DFT (PBEsol) run on monoclinic ordered Ba2Zn0.5Cd0.5As2 [Cm, monoclinic] finished: lowest optical phonon frequency at Γ (imaginary shown as negative) = 52.21 cm-1